Calculations on a neutral vacant magnesium site in francium magnesium hydride Fr₂MgH₄ [I4/mmm] (63 atoms per supercell) with PBE0 (remark: doubtful: a hybrid seldom loses a moment, so this one has probably kept a false state from its start) yield a calculated widest gap near the Fermi level of 3.499 eV, a net spin moment of the cell of 0.000 μB and a largest spin moment on one atom of 0.143 μB.
With HSE06, we obtain for a (100)-oriented surface of Ta-Mo compound Ta₃Mo [Pmma] (slab thickness = 9.2 Å) a calculated band gap of 0.0 eV.